crystal & system & functional & remark & shortest bond from adsorbate Cl to surface Si [Å] \\
\hline
atomic Cl adsorbed on Si-terminated C54-TiSi2(111) precovered with 5.9 I per nm² & surface cell area 1.36 nm² & rev-vdW-DF2 & the surface itself rearranges; the layer has a lower arrangement that the search missed & 2.11 \\